First-principles data

A Ga atom (bonded to 5 O at 1.86 to 2.19 Å) in amorphous InGaZnO4 generated with a cooling rate of 270 K/ps (defect-free quenched configuration #2) was studied in r2SCAN (remark: such values missed their lab check; a learned potential made the glass), where its gallium-71 quadrupolar coupling C_Q equals 20.1 MHz and its electric-field-gradient (EFG) asymmetry η equals 0.71.